According to PBEsol, La<sub>2</sub>Bi in I4/mmm (+1.5% (001) biaxial strain) has a volume of 33 Å³/atom. According to r2SCAN, Cs<sub>2</sub>Nb<sub>2</sub>I<sub>3</sub>Br<sub>3</sub> in Amm2 (remark: doubtful) has a hole mass (harmonic mean over directions) of 1.243 m_e. At the PBEsol level, In<sub>4</sub>Al<sub>2</sub>B<sub>2</sub>Sb<sub>3</sub>As<sub>5</sub> in Pm shows a formation energy of 0.1 eV/atom. According to PBEsol, BaSrRu<sub>2</sub>O<sub>6</sub> in P4/mmm (-1% (100) biaxial strain) has a spin polarisation near the Fermi level of 6.90 %, an energy relative to the unstrained cell of 3.333 meV/atom and a mean in-plane stress, positive in tension of -3.468 GPa. According to PET-OMat-S (machine-learned potential), zincblende GaN has a bulk modulus of 166 GPa. In experiments on GaN (hexagonal, P63mc), the bulk modulus is 188 GPa. According to BLYP, ordered Sn<sub>0.5</sub>Si<sub>0.5</sub>O<sub>2</sub> in F-43m has a volume of 23 Å³/atom. At the PET-OMat-S (machine-learned potential) level, GeSiN2O in P21 (+2.4% biaxial strain in the (001) plane, other dimensions held) shows an energy relative to the unstrained cell of 13.34 meV/atom and a mean in-plane stress, positive in tension of 6.602 GPa. According to GW (G₀W₀@PBE), CsO<sub>3</sub>Cl in R3m (fixed RbO<sub>3</sub>Cl cell) has a calculated band gap of 8.3 eV. At the PBEsol level, Nb<sub>2</sub>CN in P4/mmm (+1% biaxial (001) strain at constant perpendicular cell length) shows a calculated band gap of 0.0 eV. At the MACE-MPA-0 (machine-learned potential) level, WGa<sub>2</sub>B<sub>2</sub> in Imm2 shows a volume of 13 Å³/atom. According to LDA, Zn<sub>5</sub>S<sub>3</sub>SeTe in R3m (-3.6% biaxial (0001) strain at constant perpendicular cell length) has an energy relative to the unstrained cell of 32.35 meV/atom and a mean in-plane stress, positive in tension of -7.426 GPa. At the PET-OMAD-S+D3(BJ) (machine-learned potential) level, Pb2ZrTiO6 in P4mm (-3% uniaxial strain along [110]) (remark: doubtful: it relaxed to a cell whose proportions differ from the given one's by over 8%) shows an energy relative to the unstrained cell of 6.785 meV/atom and a uniaxial stress, positive in tension of -5.474 GPa. According to PBE, SnSi<sub>5</sub>C<sub>6</sub> in P3m1 has a lattice constant a of 3.177 Å, a lattice constant c of 15.68 Å, a density of 4.014 g/cm³, a mean distance to the nearest neighbour of 1.908 Å, a shortest distance from Sn to its first shell of neighbours of 2.060 Å and a longest distance from Sn to its first shell of neighbours of 2.214 Å. According to SevenNet-l3i5 (machine-learned potential), AlNbO<sub>4</sub> in P-4m2 has a volume of 10 Å³/atom. According to LAK, TiTaMo4 in P2/m (+1.5% biaxial strain in the (001) plane) has a density of states within about 0.2 eV of the Fermi level of 0.783 states/eV per atom. According to PBE, a 2D slab of ordered MoSe<sub>0.5</sub>S<sub>1.5</sub> (uniaxial strain of -1.6% parallel to the shortest primitive vector) has a hole mass (harmonic mean over directions) of 0.600 m_e. At the r2SCAN level, defect chalcopyrite ZnAl<sub>2</sub>Se<sub>4</sub> (-2% strain applied along the [001] axis) shows an electron effective mass of 0.23 m_e. At the LDA level, CsB<sub>2</sub>C<sub>6</sub> in Amm2 (uniaxial ε_[010] = +1.6%, ε<sub>⊥</sub> = 0) (remark: doubtful: the k-mesh, or the interpolation on it, may be too coarse) shows a density of states within about 0.2 eV of the Fermi level of 0.239 states/eV per atom. According to PBE, ordered Hg<sub>0.5</sub>Zn<sub>0.5</sub>Se in P3m1 (fixed HgZnS<sub>2</sub> cell) (remark: doubtful: the gap is so narrow that the bands may be crossed or inverted) has a calculated band gap of 0.1 eV. At the PBEsol level, TiSi<sub>2</sub>O<sub>6</sub> in C2 (remark: doubtful) shows an electron effective mass of 5.77 m_e. At the r2SCAN+D3(BJ) level, AlGaNAs in R3m (remark: doubtful: it includes the strain energy of another functional's geometry) shows a formation energy of -0.3 eV/atom. According to PBE0@PBE, Al<sub>3</sub>AsSb<sub>2</sub> in P3m1 has a calculated band gap of 1.7 eV. According to PET-OMAD-S (machine-learned potential), Zn<sub>6</sub>SSe<sub>5</sub> in Cm has a shear modulus (Hill average) of 28.85 GPa, a Young's modulus (Hill average) of 75.35 GPa, a Poisson's ratio (Hill average) of 0.306, a longitudinal speed of sound in a polycrystal of 4.456 km/s, a transverse speed of sound in a polycrystal of 2.357 km/s and an elastic Debye temperature of 280.7 K. At the LDA level, GeBi<sub>3</sub>SbSe<sub>7</sub> in P3m1 (remark: doubtful: the gap is so narrow that the bands may be crossed or inverted) shows a calculated smallest direct gap of 0.141 eV.